Computed values

When gaseous YO(OH) (name: hydroxooxoyttrium) is calculated with G0W0@ωB97X-D3(BJ)//ωB97X-D3(BJ) (remark: not checked against measurements), the binding energy of occupied level 7 (counted from the highest, with levels of like energy grouped) is 32.0 eV.
When gaseous NFBr (name: bromofluoronitrogen) is calculated with G0W0@ωB97X-D3(BJ)//ωB97X-D3(BJ) (remark: not checked against measurements), the binding energy of occupied level 7 (counted from the highest, with levels of like energy grouped) is 13.4 eV, the binding energy of occupied level 8 (counted from the highest, with levels of like energy grouped) is 16.9 eV, the binding energy of occupied level 9 (counted from the highest, with levels of like energy grouped) is 17.6 eV, the binding energy of occupied level 10 (counted from the highest, with levels of like energy grouped) is 18.0 eV, the binding energy of occupied level 11 (counted from the highest, with levels of like energy grouped) is 18.1 eV and the binding energy of occupied level 12 (counted from the highest, with levels of like energy grouped) is 18.4 eV.
We ran G0W0@ωB97X-D3(BJ)//ωB97X-D3(BJ) on gaseous SiH2(NMe3) (name: dihydrido(trimethylamine)silicon) and found that its binding energy of occupied level 7 (counted from the highest, with levels of like energy grouped) is 15.1 eV, its binding energy of occupied level 8 (counted from the highest, with levels of like energy grouped) is 17.0 eV and its binding energy of occupied level 9 (counted from the highest, with levels of like energy grouped) is 18.1 eV.
When gaseous C2H3Cl (name: chloroethylene) is calculated with G0W0@ωB97X-D3(BJ)//ωB97X-D3(BJ), the binding energy of occupied level 7 (counted from the highest, with levels of like energy grouped) is 19.6 eV.
When gaseous RuH2(PF3)3 (name: dihydridotris(trifluorophosphine)ruthenium) is calculated with G0W0@ωB97X-D3(BJ)//ωB97X-D3(BJ) (remark: not checked against measurements), the binding energy of occupied level 7 (counted from the highest, with levels of like energy grouped) is 14.6 eV, the binding energy of occupied level 8 (counted from the highest, with levels of like energy grouped) is 16.1 eV, the binding energy of occupied level 9 (counted from the highest, with levels of like energy grouped) is 16.5 eV, the binding energy of occupied level 10 (counted from the highest, with levels of like energy grouped) is 17.6 eV, the binding energy of occupied level 11 (counted from the highest, with levels of like energy grouped) is 18.7 eV and the binding energy of occupied level 12 (counted from the highest, with levels of like energy grouped) is 19.1 eV.
We ran G0W0@ωB97X-D3(BJ)//ωB97X-D3(BJ) on gaseous Hf(NH2) (name: amidohafnium) (remark: not checked against measurements) and found that its binding energy of occupied level 7 (counted from the highest, with levels of like energy grouped) is 25.9 eV and its binding energy of occupied level 8 (counted from the highest, with levels of like energy grouped) is 39.9 eV.
We ran G0W0@ωB97X-D3(BJ)//ωB97X-D3(BJ) on gaseous TiCp(OH) (name: (cyclopentadienyl)(hydroxo)titanium) (remark: not checked against measurements) and found that its binding energy of occupied level 7 (counted from the highest, with levels of like energy grouped) is 13.7 eV, its binding energy of occupied level 8 (counted from the highest, with levels of like energy grouped) is 15.8 eV, its binding energy of occupied level 9 (counted from the highest, with levels of like energy grouped) is 17.6 eV, its binding energy of occupied level 10 (counted from the highest, with levels of like energy grouped) is 18.1 eV, its binding energy of occupied level 11 (counted from the highest, with levels of like energy grouped) is 22.6 eV and its binding energy of occupied level 12 (counted from the highest, with levels of like energy grouped) is 27.0 eV.
When gaseous CoEt(CO)3 (name: tricarbonyl(ethyl)cobalt) is calculated with G0W0@ωB97X-D3(BJ)//ωB97X-D3(BJ) (remark: not checked against measurements), the binding energy of occupied level 7 (counted from the highest, with levels of like energy grouped) is 13.9 eV, the binding energy of occupied level 8 (counted from the highest, with levels of like energy grouped) is 14.7 eV, the binding energy of occupied level 9 (counted from the highest, with levels of like energy grouped) is 14.9 eV, the binding energy of occupied level 10 (counted from the highest, with levels of like energy grouped) is 15.6 eV, the binding energy of occupied level 11 (counted from the highest, with levels of like energy grouped) is 15.6 eV and the binding energy of occupied level 12 (counted from the highest, with levels of like energy grouped) is 16.1 eV.
We ran G0W0@ωB97X-D3(BJ)//ωB97X-D3(BJ) on gaseous LuOCl (name: chlorooxolutetium) (remark: not checked against measurements) and found that its binding energy of occupied level 7 (counted from the highest, with levels of like energy grouped) is 23.4 eV, its binding energy of occupied level 8 (counted from the highest, with levels of like energy grouped) is 24.7 eV and its binding energy of occupied level 9 (counted from the highest, with levels of like energy grouped) is 36.2 eV.
When gaseous Mo(iPrCp)2H2 (name: dihydridobis(isopropylcyclopentadienyl)molybdenum) is calculated with G0W0@ωB97X-D3(BJ)//ωB97X-D3(BJ) (remark: not checked against measurements), the binding energy of occupied level 7 (counted from the highest, with levels of like energy grouped) is 9.6 eV, the binding energy of occupied level 8 (counted from the highest, with levels of like energy grouped) is 11.7 eV, the binding energy of occupied level 9 (counted from the highest, with levels of like energy grouped) is 11.8 eV, the binding energy of occupied level 10 (counted from the highest, with levels of like energy grouped) is 12.0 eV, the binding energy of occupied level 11 (counted from the highest, with levels of like energy grouped) is 12.4 eV and the binding energy of occupied level 12 (counted from the highest, with levels of like energy grouped) is 13.0 eV.
When gaseous Rh(NMe2) (name: (dimethylamido)rhodium) is calculated with G0W0@ωB97X-D3(BJ)//ωB97X-D3(BJ) (remark: not checked against measurements), the binding energy of occupied level 7 (counted from the highest, with levels of like energy grouped) is 8.5 eV, the binding energy of occupied level 8 (counted from the highest, with levels of like energy grouped) is 9.9 eV, the binding energy of occupied level 9 (counted from the highest, with levels of like energy grouped) is 11.4 eV, the binding energy of occupied level 10 (counted from the highest, with levels of like energy grouped) is 12.0 eV, the binding energy of occupied level 11 (counted from the highest, with levels of like energy grouped) is 12.9 eV and the binding energy of occupied level 12 (counted from the highest, with levels of like energy grouped) is 13.6 eV.
We ran G0W0@ωB97X-D3(BJ)//ωB97X-D3(BJ) on gaseous MoCp (name: (cyclopentadienyl)molybdenum) (remark: not checked against measurements) and found that its binding energy of occupied level 7 (counted from the highest, with levels of like energy grouped) is 12.9 eV, its binding energy of occupied level 8 (counted from the highest, with levels of like energy grouped) is 13.2 eV, its binding energy of occupied level 9 (counted from the highest, with levels of like energy grouped) is 13.2 eV, its binding energy of occupied level 10 (counted from the highest, with levels of like energy grouped) is 13.5 eV, its binding energy of occupied level 11 (counted from the highest, with levels of like energy grouped) is 17.3 eV and its binding energy of occupied level 12 (counted from the highest, with levels of like energy grouped) is 17.8 eV.
We ran G0W0@ωB97X-D3(BJ)//ωB97X-D3(BJ) on gaseous IrS (name: iridium monosulfide) (remark: not checked against measurements) and found that its binding energy of occupied level 7 (counted from the highest, with levels of like energy grouped) is 10.9 eV, its binding energy of occupied level 8 (counted from the highest, with levels of like energy grouped) is 12.2 eV, its binding energy of occupied level 9 (counted from the highest, with levels of like energy grouped) is 12.4 eV, its binding energy of occupied level 10 (counted from the highest, with levels of like energy grouped) is 13.0 eV, its binding energy of occupied level 11 (counted from the highest, with levels of like energy grouped) is 20.7 eV and its binding energy of occupied level 12 (counted from the highest, with levels of like energy grouped) is 21.8 eV.
We ran G0W0@ωB97X-D3(BJ)//ωB97X-D3(BJ) on gaseous Ni(dmae)2 (name: bis(2-dimethylaminoethoxo)nickel) (remark: not checked against measurements) and found that its binding energy of occupied level 7 (counted from the highest, with levels of like energy grouped) is 9.7 eV, its binding energy of occupied level 8 (counted from the highest, with levels of like energy grouped) is 9.9 eV, its binding energy of occupied level 9 (counted from the highest, with levels of like energy grouped) is 10.0 eV, its binding energy of occupied level 10 (counted from the highest, with levels of like energy grouped) is 11.2 eV, its binding energy of occupied level 11 (counted from the highest, with levels of like energy grouped) is 12.4 eV and its binding energy of occupied level 12 (counted from the highest, with levels of like energy grouped) is 12.6 eV.
We ran G0W0@ωB97X-D3(BJ)//ωB97X-D3(BJ) on gaseous SiMe3(StBu) (name: (tert-butanethiolato)trimethylsilane) and found that its binding energy of occupied level 7 (counted from the highest, with levels of like energy grouped) is 13.2 eV, its binding energy of occupied level 8 (counted from the highest, with levels of like energy grouped) is 13.7 eV, its binding energy of occupied level 9 (counted from the highest, with levels of like energy grouped) is 13.9 eV, its binding energy of occupied level 10 (counted from the highest, with levels of like energy grouped) is 14.4 eV, its binding energy of occupied level 11 (counted from the highest, with levels of like energy grouped) is 15.0 eV and its binding energy of occupied level 12 (counted from the highest, with levels of like energy grouped) is 15.3 eV.
We ran G0W0@ωB97X-D3(BJ)//ωB97X-D3(BJ) on gaseous OsCl4 (name: osmium tetrachloride) (remark: not checked against measurements; a ground state's spin is unsure) and found that its binding energy of occupied level 7 (counted from the highest, with levels of like energy grouped) is 12.1 eV, its binding energy of occupied level 8 (counted from the highest, with levels of like energy grouped) is 12.4 eV, its binding energy of occupied level 9 (counted from the highest, with levels of like energy grouped) is 13.0 eV, its binding energy of occupied level 10 (counted from the highest, with levels of like energy grouped) is 13.4 eV, its binding energy of occupied level 11 (counted from the highest, with levels of like energy grouped) is 13.5 eV and its binding energy of occupied level 12 (counted from the highest, with levels of like energy grouped) is 13.7 eV.
When gaseous IrF2Cl2 (name: dichlorodifluoroiridium) is calculated with G0W0@ωB97X-D3(BJ)//ωB97X-D3(BJ) (remark: not checked against measurements), the binding energy of occupied level 7 (counted from the highest, with levels of like energy grouped) is 12.6 eV, the binding energy of occupied level 8 (counted from the highest, with levels of like energy grouped) is 13.0 eV, the binding energy of occupied level 9 (counted from the highest, with levels of like energy grouped) is 13.1 eV, the binding energy of occupied level 10 (counted from the highest, with levels of like energy grouped) is 13.3 eV, the binding energy of occupied level 11 (counted from the highest, with levels of like energy grouped) is 13.4 eV and the binding energy of occupied level 12 (counted from the highest, with levels of like energy grouped) is 14.8 eV.
When gaseous Mo(CO)5 (name: pentacarbonylmolybdenum) is calculated with G0W0@ωB97X-D3(BJ)//ωB97X-D3(BJ) (remark: not checked against measurements), the binding energy of occupied level 7 (counted from the highest, with levels of like energy grouped) is 18.2 eV, the binding energy of occupied level 8 (counted from the highest, with levels of like energy grouped) is 18.9 eV, the binding energy of occupied level 9 (counted from the highest, with levels of like energy grouped) is 19.2 eV, the binding energy of occupied level 10 (counted from the highest, with levels of like energy grouped) is 33.9 eV and the binding energy of occupied level 11 (counted from the highest, with levels of like energy grouped) is 34.8 eV.
We ran G0W0@ωB97X-D3(BJ)//ωB97X-D3(BJ) on gaseous ScCl2(NMe2) (name: dichloro(dimethylamido)scandium) (remark: not checked against measurements) and found that its binding energy of occupied level 7 (counted from the highest, with levels of like energy grouped) is 12.6 eV, its binding energy of occupied level 8 (counted from the highest, with levels of like energy grouped) is 13.6 eV, its binding energy of occupied level 9 (counted from the highest, with levels of like energy grouped) is 14.3 eV, its binding energy of occupied level 10 (counted from the highest, with levels of like energy grouped) is 15.6 eV, its binding energy of occupied level 11 (counted from the highest, with levels of like energy grouped) is 15.9 eV and its binding energy of occupied level 12 (counted from the highest, with levels of like energy grouped) is 16.2 eV.
We ran G0W0@ωB97X-D3(BJ)//ωB97X-D3(BJ) on gaseous AsCl2(NHMe) (name: dichloro(methylamino)arsine) and found that its binding energy of occupied level 7 (counted from the highest, with levels of like energy grouped) is 13.7 eV, its binding energy of occupied level 8 (counted from the highest, with levels of like energy grouped) is 13.9 eV, its binding energy of occupied level 9 (counted from the highest, with levels of like energy grouped) is 15.2 eV, its binding energy of occupied level 10 (counted from the highest, with levels of like energy grouped) is 15.6 eV, its binding energy of occupied level 11 (counted from the highest, with levels of like energy grouped) is 16.7 eV and its binding energy of occupied level 12 (counted from the highest, with levels of like energy grouped) is 19.5 eV.
When gaseous WH2F3 (name: trifluorodihydridotungsten) is calculated with G0W0@ωB97X-D3(BJ)//ωB97X-D3(BJ) (remark: not checked against measurements), the binding energy of occupied level 7 (counted from the highest, with levels of like energy grouped) is 15.6 eV, the binding energy of occupied level 8 (counted from the highest, with levels of like energy grouped) is 16.1 eV, the binding energy of occupied level 9 (counted from the highest, with levels of like energy grouped) is 17.2 eV, the binding energy of occupied level 10 (counted from the highest, with levels of like energy grouped) is 18.0 eV, the binding energy of occupied level 11 (counted from the highest, with levels of like energy grouped) is 36.0 eV and the binding energy of occupied level 12 (counted from the highest, with levels of like energy grouped) is 36.6 eV.
When gaseous CCl3Br (name: bromotrichloromethane) is calculated with G0W0@ωB97X-D3(BJ)//ωB97X-D3(BJ), the binding energy of occupied level 7 (counted from the highest, with levels of like energy grouped) is 16.6 eV.
We ran G0W0@ωB97X-D3(BJ)//ωB97X-D3(BJ) on gaseous BHI2 (name: diiodoborane) (remark: not checked against measurements) and found that its binding energy of occupied level 7 (counted from the highest, with levels of like energy grouped) is 21.4 eV and its binding energy of occupied level 8 (counted from the highest, with levels of like energy grouped) is 22.3 eV.
We ran G0W0@ωB97X-D3(BJ)//ωB97X-D3(BJ) on gaseous RhCp(CO)(NMe3) (name: carbonyl(cyclopentadienyl)(trimethylamine)rhodium) (remark: not checked against measurements) and found that its binding energy of occupied level 7 (counted from the highest, with levels of like energy grouped) is 11.1 eV, its binding energy of occupied level 8 (counted from the highest, with levels of like energy grouped) is 12.8 eV, its binding energy of occupied level 9 (counted from the highest, with levels of like energy grouped) is 13.3 eV, its binding energy of occupied level 10 (counted from the highest, with levels of like energy grouped) is 13.4 eV, its binding energy of occupied level 11 (counted from the highest, with levels of like energy grouped) is 13.7 eV and its binding energy of occupied level 12 (counted from the highest, with levels of like energy grouped) is 13.8 eV.